Calculated properties

| Formula | System | Theory | Remark | Reaction barrier referenced to the separately adsorbed reactants [eV] |
|---|---|---|---|---|
| the reaction Ru(CH2CHCHCH2)* + O* → Ru(CH2CHCHCH)* + OH* on Ru(10-15) | - | RPBE//rev-vdW-DF2 | - | 1.80 |
| reaction Rh(hfac)(CO)2* + H* → Rh(CO)2* + Hhfac* on Rh(111) | Hhfac: hexafluoroacetylacetone (enol), hfac: hexafluoroacetylacetonate | RPBE//rev-vdW-DF2 | the saddle is only one stage's, and another may be higher; DFT didn't follow the whole path | 0.87 |
| reaction Ir(CH2CHCHCH2)(Cp)* + H* → Ir(CH2CHCHCH2)* + CpH* on Ir(111) | - | rev-vdW-DF2 | this method missed its lab check; the path may rise further; only an estimate, as no saddle converged | 1.06 |
| reaction TaI₅* + SiI₃* → TaI₄* + SiI₄* on the Si-terminated TaSi₂(10-12) surface | - | RPBE//rev-vdW-DF2 | close to its periodic image, so may depend on the cell's size; a lower path, on which other bonds change too, may exist; the barrier may be far too high, as the path may not begin at the reactant's lowest pose; further bonds break past the saddle | 0.90 |
| *NH₃ + *Br → *NH₂ + *HBr step over N-terminated ε-phase TaN(10-11) | - | optB88-vdW//rev-vdW-DF2 | the same calculation in rev-vdW-DF2 missed its lab check; probably too high; only an estimate, as no saddle converged | 2.03 |
| reaction Cu(acac)2* + O* → Cu(acac)* + CH3C(O)2CHC(CH3)O* on Cu(111) | acac: acetylacetonate | RPBE//rev-vdW-DF2 | the saddle is only one stage's, and another may be higher; DFT didn't follow the whole path | 1.21 |
| conversion of Ti(CH₃CH(CH₂)CH₃)Cl₃* + H* to TiCl₃* + CH₃CH(CH₃)CH₃* over the Al-terminated (110) surface of Al₃Ti | - | optB88-vdW//rev-vdW-DF2 | the same calculation in rev-vdW-DF2 missed its lab check | 0.79 |
| *CHC(C)O + *O → *CC(C)O + *OH on Mo(321) | - | rev-vdW-DF2 | this method missed its lab check | 1.88 |
| reaction Co(acac)* + H* → Co* + Hacac* on Co(0001) | Hacac: acetylacetone (enol), acac: acetylacetonate | r2SCAN+rVV10//rev-vdW-DF2 | the same calculation in rev-vdW-DF2 missed its lab check; only an estimate, as no saddle converged | 1.40 |
| the reaction Ir(CH3CH(CH2)CH3)(CO)3* + H* → Ir(CO)3* + CH3CH(CH3)CH3* on Al/Ir-terminated IrAl(110) | - | rev-vdW-DF2 | this method missed its lab check | 1.07 |
| the reaction MoBr2* + H* → MoBr* + HBr* on Si-terminated Mo3Si(110) | - | rev-vdW-DF2 | this method missed its lab check; the top lies below the separated reactants or products | 1.25 |
| the reaction Al(CH3CH(CH2)CH3)3* + ScCp2Cl* → Al(CH3CH(CH2)CH3)3Cl* + ScCp2* on Al/Sc-terminated Al3Sc(111) | - | rev-vdW-DF2 | this method missed its lab check; the path may rise further; only an estimate, as no saddle converged | 0.65 |
| reaction of Al(N(CH₃)₂)2* with TaCl₅* to form Al(N(CH₃)₂)2Cl* and TaCl₄* on Al-terminated Al₃Ta(110) | - | RPBE//rev-vdW-DF2 | a lower minimum lies just before the saddle | 0.24 |
| reaction Ti(CH3CH(CH3)O)* + H* → Ti* + CH3CH(CH3)OH* on Si-terminated C49-TiSi2(021) (axes a < c < b) | - | optB88-vdW//rev-vdW-DF2 | the same calculation in rev-vdW-DF2 missed its lab check; only an estimate, as no saddle converged | 2.24 |
| *WOF₄ + *B → *WOF₃ + *BF on W(110) | - | r2SCAN+rVV10//rev-vdW-DF2 | the same calculation in rev-vdW-DF2 missed its lab check | 0.87 |
| SiH₄* + F* → SiH₃* + HF* on Ru/Si-terminated CsCl-type RuSi(110) | - | r2SCAN+rVV10//rev-vdW-DF2 | the same calculation in rev-vdW-DF2 missed its lab check | 1.35 |
| the reaction TiCp(NH)* + H* → Ti(NH)* + CpH* on N/Ti-terminated TiN(100) | - | rev-vdW-DF2 | this method missed its lab check; only an estimate, as no saddle converged | 2.30 |
| elementary step Al(C₂H₅)₃Cl* + Rh(CO)₂* → Al(C₂H₅)₂Cl* + Rh(C₂H₅)(CO)₂* on Al/Rh-terminated RhAl(110) | - | rev-vdW-DF2 | this method missed its lab check; only an estimate, as no saddle converged | 0.55 |
| the reaction Ni(Cp)* + O* → Ni* + cyclo[CH(O)CHCHCHCH]* on Ni(111) | - | optB88-vdW//rev-vdW-DF2 | the same calculation in rev-vdW-DF2 missed its lab check; the path may rise further; only an estimate, as no saddle converged | 1.60 |